{"compound": "PbAl2TiO6", "space_group": "P4/mmm", "method": "r2SCAN", "formation energy [eV/atom]": -2.5}